## Al<sub>2</sub>CTe in I-42d, Zn<sub>i</sub>
the study of a defect (r²SCAN, against HSE06's band edges) results
defect formation energy E<sub>f</sub> (E<sub>F</sub> at midgap, most favorable chemical potentials): 1.85 eV
midgap interstitial formation energy E<sub>form</sub> relative to the elemental phase: 1.53 eV